{"compound": "Ta₂VFe intermetallic", "space_group": "#123", "system": "(110)-oriented surface, d_slab = 6.5 Å", "method": "HSE06", "remark": "doubtful", "E_vac − E_F [eV]": 4.65}
{"compound": "Hf3Ti2Se8Te2", "system": "Cl substituting for Se (site 1 of 8) in a sheet, 1 in 16", "method": "HSE06", "E_vac − E_F [eV]": 4.93}
{"compound": "gold indium antimonide Au₃InSb₂", "space_group": "#139", "system": "(100)-oriented surface, d_slab = 7.9 Å", "method": "HSE06", "E_vac − E_F [eV]": 4.66}
{"compound": "Zr₆Ru₅Pd intermetallic", "space_group": "#71", "system": "(001)-oriented surface, d_slab = 20.7 Å", "method": "WC", "E_vac − E_F [eV]": 3.67}
{"compound": "Ni3CuAl2", "space_group": "P4/mmm", "system": "(101) surface, 8.2 Å film", "method": "r2SCAN", "E_vac − E_F [eV]": 4.20}
{"compound": "Cr₂Rh₅ intermetallic", "system": "thin film exposing the (001) face, ~10 Å slab cut parallel to {11-23} of the hexagonal parent structure, with Au occupying the outermost Rh sites", "method": "N12", "remark": "doubtful", "E_vac − E_F [eV]": 4.28}
{"compound": "potassium tungsten sulfide K₃WS₄", "space_group": "#217", "system": "(001)-oriented surface, d_slab = 11.4 Å", "method": "HSE06", "E_vac − E_F [eV]": 3.09}
{"compound": "Sc₂IrCo intermetallic", "space_group": "#225", "system": "(110)-oriented surface, d_slab = 8.9 Å", "method": "HSE06", "E_vac − E_F [eV]": 4.05}
{"compound": "Pd3Se2", "space_group": "R32", "system": "(0001) surface, 7.8 Å film", "method": "PBEsol", "E_vac − E_F [eV]": 5.30}
{"compound": "CaMgAl intermetallic", "space_group": "#189", "system": "(101̄0)-oriented surface, d_slab = 6.8 Å", "method": "PBEsol", "E_vac − E_F [eV]": 3.02}
{"compound": "Mn₃Ga₄ intermetallic", "space_group": "#166", "system": "(0001)-oriented surface, d_slab = 13.0 Å", "method": "HSE06", "remark": "doubtful", "E_vac − E_F [eV]": 4.97}
{"compound": "rocksalt ScSe", "space_group": "#225", "system": "(110)-oriented surface, d_slab = 21.0 Å", "method": "r2SCAN", "E_vac − E_F [eV]": 3.04}